At the DFT-r2SCAN level, cubic trihafnium tetranitride (uniaxial strain ε = -3% along [110]) shows a total energy per atom referenced to zero strain of 10.44 meV atom⁻¹ and a σ (uniaxial, tension positive) of -10.99 GPa.